{"formula": "Ta₂NbCN₂", "sg": "Amm2, No. 38", "case": "(010) slab, slab thickness = 9.2 Å", "xc": "DFT (LDA)", "work function φ [eV]": 4.5}
{"formula": "LuZrAu₄", "sg": "C2/m, No. 12", "case": "(100) slab, slab thickness = 17.8 Å", "xc": "DFT-r2SCAN", "work function φ [eV]": 4.8}
{"formula": "CoNiSi₂", "case": "(010) thin film, roughly 12 angstroms thick, using the ordered phase's crystallographic axes", "xc": "DFT-PBE", "work function φ [eV]": 4.2}
{"formula": "FePtNi₂", "sg": "Pmmm, No. 47", "case": "(110) slab, slab thickness = 4.2 Å", "xc": "DFT-r2SCAN", "work function φ [eV]": 5.1}
{"formula": "ordered Ta₀.₅Nb₀.₅C", "sg": "P6̄m2, No. 187", "case": "(112̄0) slab, slab thickness = 9.2 Å", "xc": "DFT-r2SCAN", "work function φ [eV]": 4.0}
{"formula": "FeBr₂", "case": "iron-site copper in a sheet, with 25% copper", "xc": "DFT-PBE", "work function φ [eV]": 5.5}
{"formula": "Fe₃CoPdNi", "sg": "Amm2, No. 38", "case": "(010) slab, slab thickness = 7.1 Å", "xc": "DFT-PBEsol", "work function φ [eV]": 4.5}
{"formula": "BiSbS₃", "case": "bismuth-site tin in a sheet, 1 out of 4", "xc": "DFT-PBEsol", "work function φ [eV]": 5.5}
{"formula": "YAgIn", "sg": "I4mm", "case": "(110) surface, 9.9 Å film", "xc": "DFT-PBE", "work function φ [eV]": 3.5}
{"formula": "Ti₂Ag", "sg": "I4/mmm, No. 139", "case": "(110) slab, slab thickness = 10.4 Å", "xc": "DFT-PBE", "work function φ [eV]": 3.8}
{"formula": "LiOsO₃", "sg": "R3̄c, No. 167", "case": "(112̄0) slab, slab thickness = 7.6 Å", "xc": "DFT-r2SCAN", "work function φ [eV]": 5.2}
{"formula": "TaNbAsP", "sg": "Imm2, No. 44", "case": "(100) slab, slab thickness = 5.0 Å", "xc": "DFT (LDA)", "work function φ [eV]": 4.8}
{"formula": "Co2NiSi6", "sg": "I4/mmm", "case": "(100) surface, 7.6 Å film", "xc": "DFT-PBE", "work function φ [eV]": 5.0}
{"formula": "Pd", "case": "(001) thin film, thickness ~10 Å, Au replacing the outermost Pd atoms", "xc": "DFT-PBE", "work function φ [eV]": 5.0}
{"formula": "LuNi₂B₂C", "sg": "I4/mmm, No. 139", "case": "(100) slab, slab thickness = 3.4 Å", "xc": "DFT-PBE", "work function φ [eV]": 4.3}
{"formula": "HfSi2", "case": "(001) film, about 9 Å thick", "xc": "PBE+SOC", "work function φ [eV]": 4.3}